Calculated properties

- clean cobalt (0001) surface, tricarbonyl(trimethylenemethane)ruthenium adsorbed on a full inhibitor layer of 3-hexyne (bound by hexyne → C6H9* + ½ H2; 3.4 per nm²), A = 1.47 nm² per cell: r²SCAN+rVV10 minimum interatomic distance between C of the adsorbed molecule and H of the inhibitor layer 2.70 Å, height of the precursor Ru atom above the topmost heavy atom of the undisturbed layer 2.7 Å, net Bader charge of the adsorbed molecule -0.02 e
- a-Al2O3 with a surface OH coverage of 7.2 per nm², bis(cyclopentadienyl)dihydridomolybdenum adsorbed on a full inhibitor layer of (dimethylamino)trimethylsilane (bound by SiMe3(NMe2) + H* → SiC3H9* + C2H7N; 2.7 per nm²), A = 1.11 nm² per cell: r²SCAN+rVV10 (remark: one patch of a glass that a learned potential made; the slab has a lower form) minimum interatomic distance between C of the adsorbed molecule and H of the inhibitor layer 2.63 Å, height of the precursor Mo atom above the topmost heavy atom of the undisturbed layer 1.4 Å, net Bader charge of the adsorbed molecule 0.01 e
- OH-terminated wz-CoO(0001), 5.7 bridge-bonded OH per nm², a model for cobalt's native oxide, tricarbonyl(trimethylenemethane)ruthenium adsorbed on a full inhibitor layer of acetic acid (bound by AcOH + OH* → C2H3O2* + H2O; 5.7 per nm²), A = 1.40 nm² per cell: r²SCAN+rVV10 minimum interatomic distance between C of the adsorbed molecule and H of the inhibitor layer 2.58 Å, height of the precursor Ru atom above the topmost heavy atom of the undisturbed layer 3.2 Å, net Bader charge of the adsorbed molecule 0.00 e
- Si(100)-(2×1), with one OH and one H on each dimer, and every OH on the same side of the row, bis(ethylcyclopentadienyl)ruthenium adsorbed on a full inhibitor layer of (dimethylamino)trimethylsilane (bound by SiMe3(NMe2) + H* → SiC3H9* + C2H7N; 3.4 per nm²), 1.18 nm² cell: r²SCAN+rVV10 (remark: crowded by its periodic images) minimum interatomic distance between C of the adsorbed molecule and H of the inhibitor layer 2.66 Å, height of the precursor Ru atom above the topmost heavy atom of the undisturbed layer 2.9 Å
- amorphous SiO2 with 4.1 OH per nm², bis(2,4-dimethylpentadienyl)ruthenium adsorbed on a full inhibitor layer of bis(dimethylamino)dimethylsilane (bound by SiMe2(NMe2)2 + H* → SiC4H12N* + C2H7N; 2.1 per nm²), less one molecule per cell,, 1.45 nm² cell: r²SCAN+rVV10 (remark: one patch of a glass that a learned potential made; the reference layer relaxed to a lower form; the slab has a lower form) minimum interatomic distance between C of the adsorbed molecule and H of the inhibitor layer 2.52 Å, height of the precursor Ru atom above the topmost heavy atom of the undisturbed layer 0.2 Å, net Bader charge of the adsorbed molecule 0.02 e
- clean ruthenium (0001) surface, (2,4-dimethylpentadienyl)(ethylcyclopentadienyl)ruthenium adsorbed on a full inhibitor layer of acetic acid (bound by AcOH → C2H3O2* + ½ H2; 7.6 per nm²), less one molecule per cell,, A = 1.57 nm² per cell: r²SCAN+rVV10 minimum interatomic distance between C of the adsorbed molecule and H of the inhibitor layer 2.48 Å, height of the precursor Ru atom above the topmost heavy atom of the undisturbed layer 3.2 Å, net Bader charge of the adsorbed molecule 0.02 e
- bare TiN(100), tricarbonyl(2,3-dimethylbutadiene)ruthenium adsorbed on a full inhibitor layer of acetic acid (bound by AcOH → C2H3O2* + ½ H2; 5.6 per nm²), 1.78 nm² cell: r²SCAN+rVV10 (remark: its electronic state is in doubt) minimum interatomic distance between C of the adsorbed molecule and H of the inhibitor layer 2.70 Å, height of the precursor Ru atom above the topmost heavy atom of the undisturbed layer 2.8 Å, net Bader charge of the adsorbed molecule -0.01 e
- clean tungsten (110) surface, Mo(CO)6 adsorbed on a full inhibitor layer of hexanethiol (bound by HexSH → C6H13S* + ½ H2; 6.1 per nm²), less one molecule per cell,, A = 1.48 nm² per cell: r²SCAN+rVV10 (remark: the reference layer relaxed to a lower form) minimum interatomic distance between C of the adsorbed molecule and H of the inhibitor layer 2.86 Å, height of the precursor Mo atom above the topmost heavy atom of the undisturbed layer 2.4 Å, net Bader charge of the adsorbed molecule -0.08 e